Calculated properties

Within DFT (PBEsol), a lithium atom occupying a copper lattice site in CoNiCuAl₂ (P3m1, no. 156) (1 out of 6) is found to have a density of states within about 0.4 eV of the Fermi level of 0.600 states/eV per atom.
Ti substituting for Zr (site 2 of 2) in CaSc2Zr3N6 (P-1) (1 in 9) was studied in DFT (r2SCAN), where its density of states within about 0.4 eV of the Fermi level equals 0.213 states/eV per atom.
Sc6Sb2P (P-62m) was studied in WC, where its density of states within about 0.4 eV of the Fermi level equals 1.220 states/eV per atom.
Within vdW-DF2, HfZr₂V₂N₅ (R3̄m, no. 166) (remark: not the ground state; doubtful) is found to have a density of states within about 0.4 eV of the Fermi level of 0.622 states/eV per atom.
A carbon atom occupying a nitrogen lattice site (site 1 of 8) in W₅Cr₃N₈ (P3m1, no. 156) (x_C = 12.5%) was studied in r2SCAN+rVV10, where its density of states within about 0.4 eV of the Fermi level equals 0.429 states/eV per atom, its spin polarisation near the Fermi level equals 10.90 %, its net spin moment of the cell equals 5.681 μB and its largest spin moment on one atom equals 1.811 μB.
Within r2SCAN+D3(BJ), a germanium atom occupying a silicon lattice site (site 3 of 3) in Ca₄Au₅Si₃ (Cm, no. 8) (1 out of 9) is found to have a density of states within about 0.4 eV of the Fermi level of 0.304 states/eV per atom.
Within rev-vdW-DF2, Mg₃Y₃Pt₂Al (P31m, no. 157) is found to have a density of states within about 0.4 eV of the Fermi level of 0.698 states/eV per atom.
In₃Ga₃AsSb₅ (Cm, no. 8) was studied in DFT (PBEsol), where its density of states within about 0.4 eV of the Fermi level equals 0.084 states/eV per atom.